Task: estimate the VASP (PBE) result for Ge in Si(001) at +1.5% strain under Cl at Δμ = −0.07 eV.
Answer: surface energy 0.397 J/m², clearing potential -0.885 eV, mean surface stress 0.208 N/m and distance to a phase boundary 0.81 eV